According to DFT (PBE), ScGaAl2N4 (Pm, #6) has a ⟨d_NN⟩ (Ga site, 4-fold coordination) of 1.963 Å.